Simulation summary

| crystal | symmetry | system | method | remark | result |
|---|---|---|---|---|---|
| amorphous In-Ga-Zn-O (In:Ga:Zn = 1:3:6) | - | O atom (bonded to 2 Ga and 1 Zn; 2.72 Å from the defect) at an O vacancy holding one H (charge -1; as H on metal; the missing O was bonded to 1 Ga and 2 Zn; nearest metals Ga at 1.8 Å, Zn at 1.9 Å, Zn at 2.5 Å, Ga at 2.9 Å and Zn at 3.4 Å) | DFT-r2SCAN | not checked against measurements; a learned potential made the glass; it may ionize in a larger cell; metals trap two of the electrons, and in HSE06 such forms are almost never as stable as charge +1; without the cell's charged background, about 0.2 eV higher per unit of positive charge; with the core hole its sign may differ | initial-state O 1s binding-energy shift (relative to its element's mean in the defect-free film) -0.25 eV; initial-state O 1s binding-energy shift (relative to the same atom without the defect) 0.14 eV |
| Ti₂AlC | P6₃/mmc | Fe diffusion via vacancies, Al-site substitutional–vacancy pair, vacancy also on the Al site | DFT-r2SCAN | - | Bader charge of Fe (in the lowest state) -1.06 e; magnetic moment of Fe (in the lowest state) 2.92 μB; relaxation volume (in the lowest state) -2.4 Å³; shortest Fe-Al distance (in the lowest state) 2.77 Å; shortest Fe-Ti distance (in the lowest state) 2.78 Å |
| the transition state for diffusion of N into the Si-terminated NiSi2(111) surface | - | the most weakly bound atom of an adsorbed layer of 5.9 N atoms/nm² (3 per cell), with the others left on the surface, between its most stable site up to 2.58 Å deep and that 2.58 to 5.16 Å deep | rev-vdW-DF2 | the layer reconstructs the surface, and other reconstructions may be lower; a whole plane shifted sideways, so it may depend on the slab's size | vibrational frequency of N in the fixed host (lower of two modes across the path) 384 cm⁻¹; vibrational frequency of N in the fixed host (higher of two modes across the path) 790 cm⁻¹ |
| P42/nmc tetragonal Hf₀.₇₅Zr₀.₂₅O₂, Mg on 6.25% of cation sites, compensating O vacancies on 3.12% of O sites | - | stress-free, Hf₂₃Zr₇Mg₂O₆₂ SQS supercell, one configuration | DFT-HSE06 | not checked against measurements; the tetragonal cell is distorted, and is tetragonal only on average | calculated band gap (counting any defect levels) 5.89 eV |
| amorphous Ga-Zn oxide (Ga:Zn = 1:1) | - | 36 Zn atoms, defect-free, quenched sample 8 | HSE06 on r2SCAN geometries | such values missed their lab check; a learned potential made the glass | mean size of the quadrupole coupling C_Q of ⁶⁷Zn (over all) 21.7 MHz; mean size of the quadrupole coupling C_Q of ⁶⁷Zn (over the 29 bonded to 4 O) 21.8 MHz; mean size of the quadrupole coupling C_Q of ⁶⁷Zn (over the 7 bonded to 5 O) 21.4 MHz |
| HfZrO₄ | Pc | Cr substitutional on Hf (CrHf), M_tot = 2 μ_B at q = 0, M_tot = 3 μ_B at q = -1 | DFT-HSE06 | - | mass-weighted displacement ΔQ between the charge states (0/-1) 2.49 amu^½ Å; largest displacement of an atom between the charge states (0/-1) 0.24 Å |
| near-interface H interstitial in SiO₂/Si(111) | - | on the a-SiO₂ side, 0.8 Å from interface 2, bonds: 1 O at charge +1, 1 Si at charge -1 | DFT-HSE06 | one site in one model; a metastable level; its rebonding leaves an atom further out short of a bond; this method missed its lab check | transition level above valence band of Si (+1/0) 0.74 eV; transition level below conduction band of Si (+1/0) 0.39 eV; transition level above valence band of amorphous SiO2 (+1/0) 4.38 eV; transition level below conduction band of amorphous SiO2 (+1/0) 3.10 eV; transition level above valence band of Si (0/-1) 0.73 eV; transition level below conduction band of Si (0/-1) 0.39 eV |
| zincblende GeSi | - | Au substitutional on Si (AuSi), ordered model, q = +1, n_def = 1×10²⁰ cm⁻³, without phonon-carrier scattering | PBEsol (partly with r2SCAN force constants) + T-matrix and Boltzmann transport | the same calculation in r2SCAN missed its lab check on dopants that give free carriers; rough, as its electronic state depends on the k-points; the real, disordered material conducts heat much less well; the force constants are rough | lattice thermal conductivity at 200 K 22.0 W/(m K); lattice thermal conductivity at 400 K 16.1 W/(m K); lattice thermal conductivity at 600 K 13.1 W/(m K) |
| (101)-oriented alpha-cristobalite SiO₂ with 4.9 Q3 Si-OH surface sites per nm² | - | band of the O-H stretch of weakly hydrogen-bonded OH bonded to Si (2 modes per cell) at the reacting site before the step O-Ru(C5H5)* + HCOOH → O-Ru(O2CH)* + CpH (earlier: RuCp2 binds at O-H and loses Cp as CpH), slab model with a cell area of 1.6 nm² | r2SCAN+rVV10 | not checked against measurements | infrared intensity (per cell, field normal to the surface) 17 km/mol |
| amorphous In-Ga-Zn-O (In:Ga:Zn = 2:1:3) | - | O atom (neighbours Zn at 1.94 Å (which has 4 O), Zn at 1.94 Å (5 O), Zn at 2.10 Å (4 O), In at 2.19 Å (6 O)), quenched structure 6, no defects, broadening of 1 eV, energy axis shifted so the ZnO peak matches experiment | LAK with a full core hole on r2SCAN geometries | such values missed their lab check; a learned potential made the glass | onset of the O K-edge absorption (where the cross-section reaches 0.25 Mb) 531.79 eV; centroid of the O K-edge absorption (over 528 to 548 eV) 538.78 eV; peak energy of the O K-edge absorption (1st of 2 peaks) 533.6 eV; peak energy of the O K-edge absorption (2nd of 2 peaks) 536.9 eV |
| Cl₂ on clean Ni(111) | - | coverage 1.20 per nm², reacted: split into 2 × Cl (on Ni), 1 Cl-Cl bond opened | rev-vdW-DF2 | - | shortest bond from adsorbate Cl to surface Ni 2.27 Å |
| wurtzite AlN(0001) capacitor with shorted WSi₂(110) electrodes | - | 8 cation planes thick, tetragonal WSi2 strained to fit the film, abrupt single-domain model, polarized from bottom to top, with one N moved from the film's outermost layer into the electrode at the bottom interface, one per 75 Å², neutral cell | LDA on r2SCAN+rVV10 geometries | not checked against measurements; an electrode reconstructed | energy to move that N into the electrode 2.90 eV |
| atomic O on the Si-terminated hexagonal MoSi2(10-11) surface | - | 1.4 O atoms/nm², most stable site | rev-vdW-DF2 | - | height of O above the clean surface's top atoms 1.07 Å; distance from O to the nearest Si 1.68 Å; Bader charge of O -1.57 e |
| reaction Ir(cyclo[CCHCHCHCH])* → Ir* + cyclo[CCHCHCHCH]* on Si-terminated IrSi(011) (axes b < a < c) precovered with 15.3 Si per nm² | - | periodic surface cell of 1.57 square nanometres | harmonic transition-state theory on rev-vdW-DF2 | this method missed its lab check on clean surfaces' barriers; an adsorbed state may be short-lived; the saddle has no imaginary mode on a rigid slab; the layer is metastable | log10 of the forward rate constant in s⁻¹ (200 °C) 2.1; log10 of the forward rate constant in s⁻¹ (300 °C) 4.1; log10 of the forward rate constant in s⁻¹ (400 °C) 5.4 |
| monoclinic Ga₂O₃ | - | H–N defect pair (Hᵢ–N_O), O site surrounded by 3 Ga atoms averaging 1.87 Å away, m_tot(q = +2) = 0 μB, m_tot(q = +1) = 1 μB, q = +1 not in its ground-state configuration | DFT-r2SCAN | one charge is never the lowest (negative U); the pair isn't bound at some charges; such values missed their lab check | effective phonon energy (charge +2, along the +2/+1 configuration coordinate) 72 meV; effective phonon energy (charge +1, along the +2/+1 configuration coordinate) 34 meV |
| a-InGaZnO₄ with OH coverage of 6.9 nm⁻² | - | C atom (in C12H33N4Zr; bonded to 3 H and N; one of 4 alike) of reacted Zr(NEtMe)4 (turned into C12H33N4Zr (with H from the slab, on Ga and O)), θ = 0.43 nm⁻² | r2SCAN ΔSCF on r2SCAN+rVV10 geometries | its lab check passed, but had no case like this; one small patch, and a learned potential made the glass; the surface is metastable, as it has a lower form; other products may be lower | core-level C 1s binding energy (from the vacuum level of the adsorbate-free surface, calibrated to one measured line) 289.92 eV |